r2SCAN meta-GGA gives hexagonal zinc oxide (ZnO) (P63mc) (WZ, uniaxial strain ⊥ (10-10), laterally clamped) a strain energy (at 16.5% tensile strain) of 185.3 meV/atom, a strain energy (at 18% tensile strain) of 213.8 meV/atom and a strain energy (at 21% tensile strain) of 257.6 meV/atom.